Simulation summary

Formula	Symmetry	Theory	Magnetic moment [μ_B/atom]
Cs3K3Ge4O	P63mc	HSE06	0.00
MgHf2	No. 164	r²SCAN	0.00